First-principles data

At the r2SCAN+U level, tetragonal AlO₄V₂ (space group No. 141) shows a signed distance to the hull of all other phases (positive above) of -47 meV atom⁻¹.

At the r2SCAN+U level, monoclinic Ni₂O₆SiTi (space group No. 6) shows a signed distance to the hull of all other phases (positive above) of 28 meV atom⁻¹.

According to r²SCAN, monoclinic K₂Te₈Ti₅ (space group No. 6) has a signed distance to the hull of all other phases (positive above) of 48 meV atom⁻¹ and a D(E_F) of 0.29 per eV per atom.

At the r2SCAN+rVV10 level, orthorhombic Bi₆Br₆NiO₁₂Sr₅ (space group No. 38) shows a signed distance to the hull of all other phases (positive above) of 34 meV atom⁻¹.

According to r2SCAN+U, monoclinic CrF₅Sc (space group No. 15) has a signed distance to the hull of all other phases (positive above) of 30 meV atom⁻¹.

According to r2SCAN+rVV10, tetragonal Bi₂Mn₂O₃S₂ (space group No. 119) (remark: with spin-orbit coupling) has a signed distance to the hull of all other phases (positive above) of 115 meV atom⁻¹.

According to r²SCAN, monoclinic BaFe₂N₄Ni₂ (space group No. 11) has a signed distance to the hull of all other phases (positive above) of 81 meV atom⁻¹, a crystal binding energy relative to isolated atoms of 4.70 eV/atom and a D(E_F) of 0.25 per eV per atom.

At the r²SCAN level, tetragonal Ba₄K₅Nb₈O₃₀Ru₂ (space group No. 83) shows a signed distance to the hull of all other phases (positive above) of 27 meV atom⁻¹ and a D(E_F) of 0.11 per eV per atom.

According to r2SCAN+U, monoclinic Fe₄Ga₂O₉ (space group No. 12) has a signed distance to the hull of all other phases (positive above) of 30 meV atom⁻¹.

At the r²SCAN level, rhombohedral Ni₂Pd₃ (space group No. 166) shows a signed distance to the hull of all other phases (positive above) of 23 meV atom⁻¹ and a D(E_F) of 0.46 per eV per atom.

According to r²SCAN, rhombohedral AlCFe₃ (space group No. 166) has a signed distance to the hull of all other phases (positive above) of 118 meV atom⁻¹ and a D(E_F) of 0.64 per eV per atom.

According to r²SCAN, orthorhombic Al₃BSr (space group No. 47) has a signed distance to the hull of all other phases (positive above) of 27 meV atom⁻¹ and a D(E_F) of 0.24 per eV per atom.